Boltzmann equation in PET-MAD, on a structure that the potential relaxed and DFT didn't predicts that LiAlSi₂O₆ (No. 15) (temperature: 300) has a 4ph share of the total scattering rate of heat-carrying phonons at 300 K (phonon BTE with an ML potential) of 11.7 %, a phonon mean-free-path at a normalised accumulated thermal conductivity of 0.5 at 300 K (Peierls–Boltzmann equation, ML interatomic potential) of 8.1 nm, a MLIP lattice thermal conductivity in the a direction at 300 K from the phonon BTE of 3.83 W m-1 K-1, a lattice thermal conductivity κ_b at 300 K from BTE calculations with an ML potential of 4.20 W m-1 K-1 and a lattice thermal conductivity along [001] at 300 K obtained by solving the BTE with MLIP force constants of 6.90 W m-1 K-1. Experimentally, it has a thermal conductivity of 5.65 W/(m K) (spodumene, 298 K, natural).

Boltzmann equation in PET-MAD, on a structure that the potential relaxed and DFT didn't gives FeOsAl4 (P2/m) (temperature: 300) a 4ph share of the total scattering rate of heat-carrying phonons at 300 K (phonon BTE with an ML potential) of 3.0 %, a phonon mean-free-path at a normalised accumulated thermal conductivity of 0.5 at 300 K (Peierls–Boltzmann equation, ML interatomic potential) of 59.9 nm, a MLIP lattice thermal conductivity in the a direction at 300 K from the phonon BTE of 8.54 W m-1 K-1, a lattice thermal conductivity κ_b at 300 K from BTE calculations with an ML potential of 10.60 W m-1 K-1 and a lattice thermal conductivity along [001] at 300 K obtained by solving the BTE with MLIP force constants of 7.41 W m-1 K-1.

Boltzmann equation in PET-MAD, on a structure that the potential relaxed and DFT didn't predicts that Mg₆SeS₅ (No. 12) (temperature: 300) has a 4ph share of the total scattering rate of heat-carrying phonons at 300 K (phonon BTE with an ML potential) of 11.2 %, a phonon mean-free-path at a normalised accumulated thermal conductivity of 0.5 at 300 K (Peierls–Boltzmann equation, ML interatomic potential) of 25.0 nm, a MLIP lattice thermal conductivity in the a direction at 300 K from the phonon BTE of 6.11 W m-1 K-1, a lattice thermal conductivity κ_b at 300 K from BTE calculations with an ML potential of 4.79 W m-1 K-1 and a lattice thermal conductivity along [001] at 300 K obtained by solving the BTE with MLIP force constants of 6.26 W m-1 K-1.

Boltzmann equation in PET-OMat, on a structure that the potential relaxed and DFT didn't predicts that Na₂PbNiO₄ (No. 12) (temperature: 300) has a 4ph share of the total scattering rate of heat-carrying phonons at 300 K (phonon BTE with an ML potential) of 3.7 %, a phonon mean-free-path at a normalised accumulated thermal conductivity of 0.5 at 300 K (Peierls–Boltzmann equation, ML interatomic potential) of 39.0 nm, a MLIP lattice thermal conductivity in the a direction at 300 K from the phonon BTE of 2.83 W m-1 K-1, a lattice thermal conductivity κ_b at 300 K from BTE calculations with an ML potential of 3.12 W m-1 K-1 and a lattice thermal conductivity along [001] at 300 K obtained by solving the BTE with MLIP force constants of 2.74 W m-1 K-1.

Boltzmann equation in PET-MAD, on a structure that the potential relaxed and DFT didn't gives Cu₁₃Mg₃Co₇Pt₃O₂₆ (No. 146) (temperature: 300, grain: 50) a 4ph share of the total scattering rate of heat-carrying phonons at 300 K (phonon BTE with an ML potential) of 12.1 %, a phonon mean-free-path at a normalised accumulated thermal conductivity of 0.5 at 300 K (Peierls–Boltzmann equation, ML interatomic potential) of 324.0 nm, a MLIP lattice thermal conductivity in the a direction at 300 K from the phonon BTE of 19.93 W m-1 K-1, a lattice thermal conductivity κ_b at 300 K from BTE calculations with an ML potential of 19.93 W m-1 K-1, a lattice thermal conductivity along [001] at 300 K obtained by solving the BTE with MLIP force constants of 27.52 W m-1 K-1 and a κ_l,avg (grain size 50 nm, 300 K, MLIP-BTE) of 5.43 W m-1 K-1.

Boltzmann equation in PET-OMat, on a structure that the potential relaxed and DFT didn't gives Mg16Cr3S19 (R3) (temperature: 300) a 4ph share of the total scattering rate of heat-carrying phonons at 300 K (phonon BTE with an ML potential) of 14.0 %, a phonon mean-free-path at a normalised accumulated thermal conductivity of 0.5 at 300 K (Peierls–Boltzmann equation, ML interatomic potential) of 21.8 nm, a MLIP lattice thermal conductivity in the a direction at 300 K from the phonon BTE of 2.69 W m-1 K-1, a lattice thermal conductivity κ_b at 300 K from BTE calculations with an ML potential of 2.69 W m-1 K-1 and a lattice thermal conductivity along [001] at 300 K obtained by solving the BTE with MLIP force constants of 2.97 W m-1 K-1.

Boltzmann equation in PET-MAD, on a structure that the potential relaxed and DFT didn't gives CuPd2O3 (P42/mmc) (temperature: 300) a 4ph share of the total scattering rate of heat-carrying phonons at 300 K (phonon BTE with an ML potential) of 8.1 %, a phonon mean-free-path at a normalised accumulated thermal conductivity of 0.5 at 300 K (Peierls–Boltzmann equation, ML interatomic potential) of 120.9 nm, a MLIP lattice thermal conductivity in the a direction at 300 K from the phonon BTE of 27.65 W m-1 K-1, a lattice thermal conductivity κ_b at 300 K from BTE calculations with an ML potential of 27.65 W m-1 K-1 and a lattice thermal conductivity along [001] at 300 K obtained by solving the BTE with MLIP force constants of 37.87 W m-1 K-1.

Boltzmann equation in PET-MAD, on a structure that the potential relaxed and DFT didn't gives K3NaGa4O8 (Pca21) (temperature: 300) a 4ph share of the total scattering rate of heat-carrying phonons at 300 K (phonon BTE with an ML potential) of 16.0 %, a phonon mean-free-path at a normalised accumulated thermal conductivity of 0.5 at 300 K (Peierls–Boltzmann equation, ML interatomic potential) of 6.0 nm, a MLIP lattice thermal conductivity in the a direction at 300 K from the phonon BTE of 1.13 W m-1 K-1, a lattice thermal conductivity κ_b at 300 K from BTE calculations with an ML potential of 1.02 W m-1 K-1 and a lattice thermal conductivity along [001] at 300 K obtained by solving the BTE with MLIP force constants of 1.39 W m-1 K-1.

Boltzmann equation in PET-MAD, on a structure that the potential relaxed and DFT didn't gives ZnBe31O32 (P-43m) (temperature: 300) a 4ph share of the total scattering rate of heat-carrying phonons at 300 K (phonon BTE with an ML potential) of 2.6 %, a phonon mean-free-path at a normalised accumulated thermal conductivity of 0.5 at 300 K (Peierls–Boltzmann equation, ML interatomic potential) of 53.5 nm, a MLIP lattice thermal conductivity in the a direction at 300 K from the phonon BTE of 81.63 W m-1 K-1, a lattice thermal conductivity κ_b at 300 K from BTE calculations with an ML potential of 81.63 W m-1 K-1 and a lattice thermal conductivity along [001] at 300 K obtained by solving the BTE with MLIP force constants of 81.63 W m-1 K-1.